Task: estimate the r²SCAN result for an O atom (neighbours Zn at 1.96 Å (which has 5 O), Zn at 1.99 Å (4 O), Zn at 2.01 Å (4 O), In at 2.08 Å (4 O); 2.57 Å from the defect) at an O vacancy holding one H (charge -1; as H on metal; the missing O was bonded to 2 In and 1 Zn; nearest metals In at 1.7 Å, Zn at 1.8 Å, In at 2.6 Å, Zn at 2.8 Å and In at 3.0 Å) in In-Zn-O in the amorphous phase (In:Zn at. ratio 1:5) (remark: such values missed their lab check; a learned potential made the glass; it may ionize in a larger cell; metals trap two of the electrons, and in HSE06 such forms are almost never as stable as charge +1).
Answer: quadrupole coupling C_Q of ¹⁷O 1.27 MHz and field-gradient asymmetry η 0.21

Q: What does HSE06 on r²SCAN geometries give for an O atom (bonded to 2 Ga and 1 Zn at 1.82 to 1.99 Å) in amorphous In-Ga-Zn oxide (In:Ga:Zn = 3:1:1) (defect-free, quenched sample 6) (remark: such values missed their lab check; a learned potential made the glass)?
A: The quadrupole coupling C_Q of ¹⁷O is 4.18 MHz.

Q: What does r²SCAN give for an O atom (bonded to 3 In and 1 Zn at 1.97 to 2.35 Å) in In-Zn-O in the amorphous phase (In:Zn at. ratio 2:1) (undefected host, quenched structure no. 6) (remark: such values missed their lab check; a learned potential made the glass)?
A: The quadrupole coupling C_Q of ¹⁷O is 5.41 MHz and the field-gradient asymmetry η is 0.17.

Q: What does r²SCAN give for an O atom (bonded to 1 Ga and 3 Zn at 1.88 to 2.09 Å) in Ga-Zn-O in the amorphous phase (Ga:Zn at. ratio 1:1) (undefected host, quenched structure no. 6) (remark: such values missed their lab check; a learned potential made the glass)?
A: The quadrupole coupling C_Q of ¹⁷O is -2.65 MHz and the field-gradient asymmetry η is 0.78.